Simulation summary

Calculations on a C atom (in C4H10AlO; bonded to 3 H and C; one of 2 alike) of reacted AlMe2(OiPr) (split into C4H10AlO (on Ru) and CH4 (with H from the slab, with no bond to the surface)) on Ru(0001) with 1 ML of H in fcc sites (surface coverage 0.99 nm⁻²) with r2SCAN on r2SCAN+rVV10 geometries (remark: other products may be lower) yield a Bader charge of C (ground state) of 0.06 e.

With r2SCAN on r2SCAN+rVV10 geometries, we obtain for a C atom (bonded to 2 H and 2 C) of intact adsorbed (3-aminopropyl)triethoxysilane on hydroxyl-covered monoclinic HfO2(-111) with OH densities of 2.3 nm⁻² (terminal) and 2.3 nm⁻² (bridging) (surface coverage 0.76 nm⁻²) (remark: partly dissociated, with a bond stretched by over 18%; a bond of the surface opens) a Bader charge of C (ground state) of 0.03 e, a Bader charge of C (with the core hole, counting its charge) of -1.06 e and an adsorbate's gain of Bader electrons with the core hole (which overstates the charge transfer) of 0.12.

Calculations on a C atom (bonded to 3 H and C) of intact adsorbed BuOH on Mo(110) with one threefold-site O atom per two top-layer Mo atoms (2×1 periodicity) (surface coverage 0.89 nm⁻²) with r2SCAN on r2SCAN+rVV10 geometries yield a Bader charge of C (ground state) of 0.03 e.

With r2SCAN on r2SCAN+rVV10 geometries, we obtain for a C atom (in C9H17N2Zr; bonded to H, 2 C and Zr; one of 5 alike) of the adsorbed product of the step O-H* + ZrCp(NMe2)3 → O-Zr(C5H5)(NMe2)2* + HNMe2 on α-cristobalite SiO2(101) slab with single (Q3) silanols at a coverage of 4.9 nm⁻² (surface coverage 0.61 nm⁻²) (remark: the product may have lower forms) a Bader charge of C (ground state) of -0.15 e, a Bader charge of C (with the core hole, counting its charge) of -1.29 e, an adsorbate's gain of Bader electrons with the core hole (which overstates the charge transfer) of 0.09 and a range of the initial-state C 1s shifts over the like atoms (highest less lowest) of 0.09 eV.

Calculations on a C atom (in C3H7Cl2Si; bonded to 2 H, C and Si) of reacted Si(nPr)Cl3 (split into C3H7Cl2Si (on Ti) and Cl (on Ti)) on clean (100)-oriented TiN surface (surface coverage 0.86 nm⁻²) with r2SCAN on r2SCAN+rVV10 geometries (remark: other products may be lower; the hole is probably overscreened in this small cell; a charge-transfer final state, so the main line may lie higher) yield a Bader charge of C (with the core hole, counting its charge) of -1.36 e and an adsorbate's gain of Bader electrons with the core hole (which overstates the charge transfer) of 0.48.

With r2SCAN on r2SCAN+rVV10 geometries, we obtain for a C atom (bonded to 2 H, and to O and Al of the surface) of intact adsorbed CH2 on amorphous Al2O3 with 7.2 OH groups/nm² (surface coverage 0.90 nm⁻²) (remark: one small patch, and a learned potential made the glass; the surface is metastable, as it has a lower form; at best metastable, as a reacted form is lower; a bond of the surface opens) a Bader charge of C (ground state) of -0.17 e, a Bader charge of C (with the core hole, counting its charge) of -0.77 e and an adsorbate's gain of Bader electrons with the core hole (which overstates the charge transfer) of 0.62.

Calculations on a C atom (in C2H5O; bonded to 2 H, O and C) of reacted MeCHO (turned into C2H5O (with H from the slab, on Si)) on Si(100)-(2×1) with the dangling bond of every dimer atom saturated by one H (surface coverage 0.85 nm⁻²) with r2SCAN on r2SCAN+rVV10 geometries (remark: other products may be lower) yield a Bader charge of C (ground state) of 0.53 e, a Bader charge of C (with the core hole, counting its charge) of -0.58 e and an adsorbate's gain of Bader electrons with the core hole (which overstates the charge transfer) of 0.17.

With r2SCAN on r2SCAN+rVV10 geometries, we obtain for a C atom (bonded to 3 H and Si; one of 2 alike) of intact adsorbed SiMe2Cl2 on clean (110)-oriented RuAl surface (surface coverage 1.00 nm⁻²) (remark: at best metastable, as a reacted form is lower; the hole is probably overscreened in this small cell) a Bader charge of C (with the core hole, counting its charge) of -1.47 e and an adsorbate's gain of Bader electrons with the core hole (which overstates the charge transfer) of 0.41.